First-principles data

When Cs4PuS4 in I-42m is calculated with r²SCAN+rVV10, the valence-band separation Ev1 − Ev2 within the VBM spin channel is 0.00 eV.